Crystal	Symmetry	Functional	Result
KHo(CO3)2	C2/c	r²SCAN	elastic stiffness C46 4.9 GPa
PuNaF5	P-1	r2SCAN+U	magnetic moment per atom 0.57 Bohr magnetons per atom
Ag4La3Ca	P4/mmm	r²SCAN	CIELAB lightness 77; CIELAB a* -2; b* 7; CIELAB chroma C* 7
CeNa2KI6	R3	r2SCAN+U	mean atomic volume 43.3 Å3/atom
La4AsPS2	P2/m	r2SCAN+rVV10	elastic stiffness C11 135 GPa; elastic stiffness C12 42.7 GPa; elastic stiffness C13 59.1 GPa; elastic stiffness C22 140 GPa; elastic stiffness C23 60.6 GPa; elastic stiffness C33 123 GPa
C22H12N6NiS4	P-1	r2SCAN+rVV10	electron effective mass along [10−1] 1.3 m0; electron effective mass at 25° from [1−11] 16 m0; electron effective mass at 16° from [110] 19 m0
Al2CuPtY	I4mm	r²SCAN	width of the hyperbolic region 0.00 eV; average interband contribution to Im(ε) in the 800–2500 nm range 41
InAgSc2	P4/mmm	r²SCAN	average interband contribution to Im(ε) in the 800–2500 nm range 17
PdSe2 (palladium diselenide)	R-3m	r2SCAN+rVV10	mean net atomic charge of Pd from Bader analysis 0.30 e; mean net atomic charge of Se from Bader analysis -0.15 e
C6H10AuCl	P41	r2SCAN+rVV10	CBM effective mass 5.30 m0
CuMn2Fe3(PO4)6	P1	r2SCAN+U	elastic stiffness C11 175 GPa; elastic stiffness C12 97.5 GPa; elastic stiffness C13 67.9 GPa; elastic stiffness C22 217 GPa; elastic stiffness C23 82.0 GPa; elastic stiffness C33 162 GPa
Ge2BrCl3	C2/m	r2SCAN+rVV10	effective hole mass along a direction tilted 13° from the normal to the b–c plane 1.1 m0; hole effective mass along [010] 4.0 m0; hole eff. mass (13° from c) 5.0 m0